We ran rev-vdW-DF2 on the ligand-dissociation step Mo(cyclo[CCHCHCHCH])(CH₂CHCH₂)(CO)₂* ⟶ Mo(CH₂CHCH₂)(CO)₂* + cyclo[CCHCHCHCH]* at the Mo(111) surface (remark: the saddle has no imaginary mode on a rigid slab; the barrier may be far too high, as the path may not begin at the reactant's lowest pose) and found that its breaking Mo-C bond distance at the TS is 2.54 Å, its Bader charge on the adsorbate in the transition state (net) is -2.73 e and its ΔE_ZPE‡ for the forward reaction is -0.02 eV.